formula, space group, case, method, remark, result, measured
CsCl-type BaS, -, -, GW (G₀W₀@LDA), -, theoretical band gap Eg 2.81 eV, "BaS (NaCl structure, Fm-3m): band gap 3.81 eV (2 K, indirect, X-Gamma)"
BeF4Pb, "Pnma, orthorhombic", -, LAK, doubtful, directional harmonic mean hole mass ⟨1/mh*⟩⁻¹ 2.185 mₑ, -
HfO2, "P4_2/nmc, tetragonal", -, optB88-vdW, doubtful, directional harmonic mean hole mass ⟨1/mh*⟩⁻¹ 1.257 mₑ, -
AsBaLi, "P-6m2, hexagonal", (0001) in-plane biaxial strain of -1.2%, SevenNet-l3i5 (machine-learned potential), -, volume per atom 27.2 Å³ per atom, -
Si4Ta3Zr, "Pmm2, orthorhombic", -, PET-OMat-S (machine-learned potential), -, volume per atom 16.7 Å³ per atom, -
AgLaO6V2, "P4/mmm, tetragonal", P = 8 GPa, PBEsol, -, total magnetic moment per atom 0.10 μ_B/atom, -
S4SnTi, "Pc, monoclinic", "+2.4% (001) biaxial strain, out-of-plane dimension fixed", HSE06, "doubtful: the k-points may have missed a band edge, or a crossing of bands", theoretical direct band gap 1.096 eV, -
zinc-blende InP, "F-43m, cubic", -, HSE06, -, theoretical band gap Eg 1.03 eV, band gap 1.34 eV (298 K)